Calculated properties

| Formula | Space group | Method | Undoped Seebeck coefficient with scattering by density of states (900 K) [μV/K] |
|---|---|---|---|
| MoO3 (molybdenum oxide) | Cmcm, #63 | r2SCAN + spin-orbit coupling | -924 |